Crystal, Space group, System, Method, Result
BiSbSe2Te, R3m, "sheet, 1 layer", r2SCAN+rVV10, CBM effective mass 0.11 mₑ
Re2N, "P63/mmc, No. 194", -, GGA-PBE, density of states within about 0.2 eV of the Fermi energy 0.379 states/eV per atom